First-principles data

Compound & Space group & Method & B$_0$ [GPa] \\
\hline
Ag$_3$PO$_4$ & Pmn2$_1$ & r2SCAN & 74 \\